Computed values

B2 VFe, (001) plane strained biaxially by -1% by LDA → density of states within about 0.2 eV of the Fermi level 1.507 states/eV per atom, mean Fermi velocity 2.562 10⁵ m/s, spin polarisation near the Fermi level 56.52 %, largest spin moment on one atom 0.716 μB; vs measured: unstrained VFe (CsCl type, ordered, Pm-3m): ordered moment = 1.14 μB (for Fe, approximate, derived from sublattice moments of 80% ordered sample)
monoclinic CuF2 (space group P21/c, monoclinic) by PBE+D3 (remark: not the ground state; doubtful) → density of states within about 0.2 eV of the Fermi level 0.205 states/eV per atom, spin polarisation near the Fermi level -84.22 %
BaGe2O5 (space group P-1, triclinic) by LDA → mean electron effective mass 0.31 m_e
Zr3N2O3 (space group Cmc21, orthorhombic), (001) plane strained biaxially by -1.5% by r²SCAN (remark: doubtful) → energy relative to the unstrained cell 8.091 meV/atom
Mg7S3Se2Te2 (space group Imm2, orthorhombic) by SevenNet-l3i5 (machine-learned potential) → lowest optical phonon at the zone centre (negative if imaginary) 36.75 cm⁻¹
SnGe4Se3Te2 (space group R3m, rhombohedral) by r2SCANh (remark: doubtful) → calculated band gap 0.63 eV
SnPb5Si2 (space group P3m1, trigonal) by PET-OMat-S (machine-learned potential) → shear modulus (Hill average) 10.07 GPa, Young's modulus (Hill average) 27.41 GPa, elastic constant C11 43.77 GPa, elastic constant C12 25.78 GPa, elastic constant C13 26.43 GPa, elastic constant C33 53.04 GPa
Mn2NiZnAl4 (space group Pmmm, orthorhombic) by GGA-PBE → volume 13.4 Å³/atom